Calculated properties

SnCaF2I2 in No. 99
functional: rev-vdW-DF2
theoretical VBM–CBM gap: 2.05 eV